DFT results

Calculations on spinel Fe<sub>2</sub>MnO<sub>4</sub> [Fd-3m] with PBE+U yield an isotropic shear modulus of 58.1 GPa, an isotropic Young's modulus of 154 GPa, an isotropic Poisson's ratio of 0.329, an elastic constant C11 of 202 GPa, an elastic constant C12 of 125 GPa and an elastic constant C13 of 125 GPa.
Calculations on B2 TlBr with hybrid DFT (HSE06) yield a highest phonon at Γ with LO-TO splitting of 104 cm⁻¹ and a LO phonon at Γ of 104 cm⁻¹. When TlBr (Pm-3m) is measured, the zone-centre LO phonon is 101 cm⁻¹ (infrared reflectivity oscillator fit).